Simulation summary

L12 SnNi3
functional: PET-OMat-S (machine-learned potential)
longitudinal sound speed in the polycrystalline material: 5.256 km/s
S-wave velocity of the polycrystalline material: 2.805 km/s
Debye temperature from elastic wave velocities: 397.7 K